Calculated properties

Crystal & Space group & Case & experimental value & Theory & Result \\
\hline
Ir3Sn2S2 & R-3m & - & - & r²SCAN & lowest optical phonon at the zone centre (negative if imaginary) -37.24 cm⁻¹ \\
HfSiC2 & P-4m2 & -2% equibiaxial strain in (001) & - & PBE & energy relative to the unstrained cell 10.00 meV/atom; mean in-plane stress, positive in tension -5.786 GPa \\
AlCu & R-3m & - & - & PBE & density of states within about 0.2 eV of the Fermi level 0.312 states/eV per atom; mean Fermi velocity 9.646 10⁵ m/s \\
Be2C & Fm-3m & -0.8% biaxial strain in the (001) plane & - & GW (G0W0 from PBE) & calculated band gap 1.92 eV \\
K2PtBr4 & P4/mmm & +2% biaxial strain in the (001) plane & - & r²SCAN & volume 34.9 Å³/atom \\
ScAlGaN3 & P3m1 & - & - & SCAN & hole mass (harmonic mean over directions) 0.711 m_e \\
MgZnO2 & P4/mmm & -1.2% equibiaxial strain in (001) & Mg0.5Zn0.5O (alloy): band gap 4.5 eV (film) & HSE06@PBE & calculated band gap 3.66 eV \\
AuAg2In & P3m1 & - & - & SevenNet-0 (machine-learned potential) & elastic constant C44 14.58 GPa; Poisson's ratio (Hill average) 0.440; longitudinal speed of sound in a polycrystal 2.750 km/s; transverse speed of sound in a polycrystal 0.900 km/s; elastic Debye temperature 112.9 K \\